DFT results

Formula; Case; Functional; Remark; Result
a-In–Ga–Zn–O with cation ratio In:Ga:Zn = 10:1:1; "O atom (bonded to 4 In; 3.97 Å from the defect) at interstitial H (charge -1; as a hydroxyl; nearest metals In at 2.6 Å, In at 2.6 Å, In at 2.8 Å, In at 2.9 Å and In at 3.0 Å)"; r2SCAN meta-GGA; "not checked against measurements; a learned potential made the glass; it may ionize in a larger cell; metals trap two of the electrons, and in HSE06 such forms are almost never as stable as charge +1; includes a lasting rearrangement of the glass; without the cell's charged background, about 0.2 eV higher per unit of positive charge; with the core hole its sign may differ"; "initial-state ΔBE(O 1s) vs. the O mean in the defect-free film -0.22 eV; initial-state O 1s core-level shift (CLS) from the same atom's binding energy in the pristine structure -0.23 eV"
amorphous InGaZnO₄; "O atom (bonded to 1 In, 1 Ga and 1 Zn; to 1 In, 1 Ga and 2 Zn without the defect; 2.86 Å from the defect) at interstitial H (charge +1; as a hydroxyl; nearest metals In at 2.6 Å, Ga at 2.7 Å, Zn at 2.7 Å, Zn at 2.8 Å and Ga at 3.0 Å)"; r2SCAN meta-GGA; "not checked against measurements; a learned potential made the glass; without the cell's charged background, about 0.2 eV higher per unit of positive charge; with the core hole its sign may differ"; "initial-state ΔBE(O 1s) vs. the O mean in the defect-free film 0.35 eV; initial-state O 1s core-level shift (CLS) from the same atom's binding energy in the pristine structure -0.55 eV"
monoclinic HfO2(010) between W(110) electrodes; model's only O atom bonded to two W and one Hf in the monoclinic HfO2(010) in a stack; PBEsol on r²SCAN geometries; "atoms' shifts narrowly missed their lab check; one small model of the interface; the shift's zero is unsure by a few tenths of an eV"; initial-state O 1s binding-energy shift (relative to the mean line 3 to 5.5 Å from the metal in the monoclinic HfO2(010)) 0.39 eV
a-In–Ga–Zn–O with cation ratio In:Ga:Zn = 1:1:4; "O atom (bonded to 2 In and 1 Zn; 3.76 Å from the defect) at interstitial H (charge -1; as a hydroxyl; nearest metals Zn at 2.2 Å, Zn at 2.3 Å, In at 2.5 Å, Zn at 2.7 Å and Zn at 2.9 Å)"; r2SCAN meta-GGA; "not checked against measurements; a learned potential made the glass; metals trap two of the electrons, and in HSE06 such forms are almost never as stable as charge +1; includes a lasting rearrangement of the glass; without the cell's charged background, about 0.2 eV higher per unit of positive charge; with the core hole its sign may differ"; "initial-state ΔBE(O 1s) vs. the O mean in the defect-free film -0.34 eV; initial-state O 1s core-level shift (CLS) from the same atom's binding energy in the pristine structure -0.18 eV"
amorphous In₂O₃; "O atom (bonded to 3 In; 3.85 Å from the defect) at interstitial H (charge +1; as a hydroxyl; nearest metals In at 2.5 Å, In at 2.6 Å, In at 2.7 Å, In at 2.8 Å and In at 3.0 Å)"; r2SCAN meta-GGA; "not checked against measurements; a learned potential made the glass; without the cell's charged background, about 0.2 eV higher per unit of positive charge; with the core hole its sign may differ"; "initial-state ΔBE(O 1s) vs. the O mean in the defect-free film -0.24 eV; initial-state O 1s core-level shift (CLS) from the same atom's binding energy in the pristine structure 0.01 eV"
a-In–Ga–Zn–O with cation ratio In:Ga:Zn = 3:1:2; "O atom (bonded to 3 In and 1 Ga; 3.98 Å from the defect) at interstitial H (charge -1; as a hydroxyl; nearest metals Ga at 2.4 Å, In at 2.6 Å, In at 2.7 Å, Zn at 3.3 Å and In at 3.6 Å)"; r2SCAN meta-GGA; "not checked against measurements; a learned potential made the glass; it may ionize in a larger cell; metals trap two of the electrons, and in HSE06 such forms are almost never as stable as charge +1; without the cell's charged background, about 0.2 eV higher per unit of positive charge; with the core hole its sign may differ"; "initial-state ΔBE(O 1s) vs. the O mean in the defect-free film 0.09 eV; initial-state O 1s core-level shift (CLS) from the same atom's binding energy in the pristine structure -0.01 eV"
amorphous In-Ga-Zn oxide (In:Ga:Zn = 1:1:2); "O atom (of a hydroxyl; neighbours Ga at 1.97 Å (which has 5 O), Zn at 2.10 Å (4 O), Zn at 2.21 Å (4 O); H at 0.971 Å; 0.97 Å from the defect) at interstitial H (charge +1; as a hydroxyl; nearest metals Ga at 2.3 Å, Zn at 2.4 Å, Zn at 2.5 Å, Zn at 2.6 Å and In at 3.1 Å)"; r2SCAN meta-GGA; "not checked against measurements; a learned potential made the glass; without the cell's charged background, about 0.2 eV higher per unit of positive charge; with the core hole its sign may differ"; "initial-state ΔBE(O 1s) vs. the O mean in the defect-free film 1.44 eV; initial-state O 1s core-level shift (CLS) from the same atom's binding energy in the pristine structure 2.12 eV"
amorphous gallium zinc oxide with an atomic Ga:Zn ratio of 2:1; "O atom (bonded to 2 Ga and 1 Zn; 2.73 Å from the defect) at interstitial H (charge -1; as a hydroxyl; nearest metals Ga at 2.4 Å, Zn at 2.4 Å, Ga at 2.7 Å, Ga at 2.9 Å and Ga at 2.9 Å)"; r2SCAN meta-GGA; "not checked against measurements; a learned potential made the glass; metals trap two of the electrons, and in HSE06 such forms are almost never as stable as charge +1; includes a lasting rearrangement of the glass; without the cell's charged background, about 0.2 eV higher per unit of positive charge; with the core hole its sign may differ"; "initial-state ΔBE(O 1s) vs. the O mean in the defect-free film 0.15 eV; initial-state O 1s core-level shift (CLS) from the same atom's binding energy in the pristine structure 0.21 eV"
amorphous Ga-Zn oxide (Ga:Zn = 1:1); "O atom (of a hydroxyl; neighbours Zn at 2.05 Å (which has 4 O), Zn at 2.05 Å (4 O), Ga at 2.19 Å (5 O); H at 0.977 Å; 0.98 Å from the defect) at interstitial H (charge +1; as a hydroxyl; nearest metals Zn at 2.4 Å, Zn at 2.4 Å, Zn at 2.5 Å, Ga at 2.6 Å and Ga at 2.7 Å)"; r2SCAN meta-GGA; "not checked against measurements; a learned potential made the glass; includes a lasting rearrangement of the glass; without the cell's charged background, about 0.2 eV higher per unit of positive charge; with the core hole its sign may differ"; "initial-state ΔBE(O 1s) vs. the O mean in the defect-free film 0.53 eV; initial-state O 1s core-level shift (CLS) from the same atom's binding energy in the pristine structure 0.66 eV"
amorphous indium gallium oxide with an atomic In:Ga ratio of 1:1; "O atom (bonded to 1 In and 2 Ga; to 2 In and 2 Ga without the defect; 2.27 Å from the defect) at an O vacancy (charge +2; the missing O was bonded to 1 In and 2 Ga; nearest metals Ga at 1.8 Å, In at 2.3 Å, Ga at 2.7 Å, Ga at 2.8 Å and In at 3.2 Å)"; r2SCAN meta-GGA; "not checked against measurements; a learned potential made the glass; includes a lasting rearrangement of the glass; without the cell's charged background, about 0.2 eV higher per unit of positive charge; with the core hole its sign may differ"; "initial-state ΔBE(O 1s) vs. the O mean in the defect-free film 0.21 eV; initial-state O 1s core-level shift (CLS) from the same atom's binding energy in the pristine structure 0.07 eV"
a-In–Ga–Zn–O with cation ratio In:Ga:Zn = 3:1:1; "O atom (bonded to 3 In and 1 Ga; 2.66 Å from the defect) at an O vacancy (charge 0; the missing O was bonded to 3 In; nearest metals In at 1.7 Å, In at 1.8 Å, In at 2.2 Å, In at 3.2 Å and Ga at 3.6 Å)"; r2SCAN meta-GGA; "not checked against measurements; a learned potential made the glass; with the core hole its sign may differ"; "initial-state ΔBE(O 1s) vs. the O mean in the defect-free film 0.01 eV; initial-state O 1s core-level shift (CLS) from the same atom's binding energy in the pristine structure 0.21 eV"
a-In–Ga–Zn–O with cation ratio In:Ga:Zn = 2:1:1; "O atom (neighbours Ga at 1.89 Å (which has 4 O), In at 2.14 Å (5 O), In at 2.15 Å (5 O); 2.33 Å from the defect) at an O vacancy holding one H (charge -1; as H on metal; the missing O was bonded to 1 In, 1 Ga and 1 Zn; nearest metals In at 2.2 Å, In at 2.6 Å, Ga at 3.3 Å, Zn at 3.6 Å and Ga at 3.8 Å)"; r2SCAN meta-GGA; "not checked against measurements; a learned potential made the glass; it may ionize in a larger cell; metals trap two of the electrons, and in HSE06 such forms are almost never as stable as charge +1; includes a lasting rearrangement of the glass; without the cell's charged background, about 0.2 eV higher per unit of positive charge; with the core hole its sign may differ"; "initial-state ΔBE(O 1s) vs. the O mean in the defect-free film 0.33 eV; initial-state O 1s core-level shift (CLS) from the same atom's binding energy in the pristine structure 0.87 eV"
amorphous indium zinc oxide with an atomic In:Zn ratio of 2:1; "O atom (bonded to 3 In; 3.99 Å from the defect) at interstitial H (charge -1; as a hydroxyl; nearest metals In at 2.3 Å, Zn at 2.3 Å, In at 2.4 Å, In at 2.5 Å and In at 2.9 Å)"; r2SCAN meta-GGA; "not checked against measurements; a learned potential made the glass; it may ionize in a larger cell; metals trap two of the electrons, and in HSE06 such forms are almost never as stable as charge +1; includes a lasting rearrangement of the glass; without the cell's charged background, about 0.2 eV higher per unit of positive charge; with the core hole its sign may differ"; "initial-state ΔBE(O 1s) vs. the O mean in the defect-free film -0.17 eV; initial-state O 1s core-level shift (CLS) from the same atom's binding energy in the pristine structure 0.02 eV"
a-In–Ga–Zn–O with cation ratio In:Ga:Zn = 1:4:1; "O atom (bonded to 3 Ga and 1 Zn; 3.48 Å from the defect) at an O vacancy holding one H (charge -1; as H on metal; the missing O was bonded to 1 In and 2 Ga; nearest metals Ga at 1.5 Å, In at 1.6 Å, Ga at 2.3 Å, Ga at 3.3 Å and Zn at 3.6 Å)"; r2SCAN meta-GGA; "not checked against measurements; a learned potential made the glass; metals trap two of the electrons, and in HSE06 such forms are almost never as stable as charge +1; without the cell's charged background, about 0.2 eV higher per unit of positive charge; with the core hole its sign may differ"; "initial-state ΔBE(O 1s) vs. the O mean in the defect-free film 1.20 eV; initial-state O 1s core-level shift (CLS) from the same atom's binding energy in the pristine structure -0.12 eV"
amorphous Ga₂O₃; "O atom (bonded to 3 Ga; 3.08 Å from the defect) at an O vacancy holding one H (charge +1; as H on metal; the missing O was bonded to 4 Ga; nearest metals Ga at 1.8 Å, Ga at 2.1 Å, Ga at 2.2 Å, Ga at 2.3 Å and Ga at 3.4 Å)"; r2SCAN meta-GGA; "not checked against measurements; a learned potential made the glass; without the cell's charged background, about 0.2 eV higher per unit of positive charge; with the core hole its sign may differ"; "initial-state ΔBE(O 1s) vs. the O mean in the defect-free film 0.42 eV; initial-state O 1s core-level shift (CLS) from the same atom's binding energy in the pristine structure 0.17 eV"
a-In–Ga–Zn–O with cation ratio In:Ga:Zn = 2:1:2; "O atom (bonded to 2 In and 1 Zn; 3.93 Å from the defect) at interstitial H (charge -1; as H on metal; nearest metals Zn at 1.5 Å, Zn at 1.9 Å, Zn at 2.3 Å, In at 2.7 Å and Zn at 3.3 Å)"; r2SCAN meta-GGA; "not checked against measurements; a learned potential made the glass; usually not the lowest form at this charge; includes a lasting rearrangement of the glass; without the cell's charged background, about 0.2 eV higher per unit of positive charge; with the core hole its sign may differ"; "initial-state ΔBE(O 1s) vs. the O mean in the defect-free film -0.59 eV; initial-state O 1s core-level shift (CLS) from the same atom's binding energy in the pristine structure -0.05 eV"